Simulation summary

[RPBE//r2SCAN+rVV10] amorphous SiO2 terminated with free OH groups at 1.4 per nm², etch step (*O)3Si(OH) + HF(g) + H2O(g) → (*O)2SiF(OH) + *OH + H2O(g) (HF breaking the Si-O back bond, with H2O as the proton's relay), at the Si that starts bonded to O at 1.62, O at 1.63, O at 1.65 and O at 1.66 Å, whose 1.66 Å bond breaks, 1.45 nm² cell (remark: not checked against measurements; one patch of a glass that a learned potential made; one site of one small amorphous model; the surface is metastable, as it has a lower form): total adsorption energy of the two co-adsorbed reactants (negative for exothermic adsorption) = -0.62 eV
[HSE06-D3(BJ)//r2SCAN+rVV10 with a ωB97M-V cluster correction] NH2/NH-terminated β-Si3N4(0001) (6.0 NH2/nm², 6.0 NH/nm²), etch step (*N)2(*NH)SiBr + HF(g) + H2O(g) → (*N)2SiBrF···*NH2 + H2O(g) (HF adding across the Si-N back bond (to *NH), with H2O as the proton's relay), 1.50 nm² cell (remark: not checked against measurements; a proton is already shared or passed in the adsorbed state): total adsorption energy of the two co-adsorbed reactants (negative for exothermic adsorption) = -1.25 eV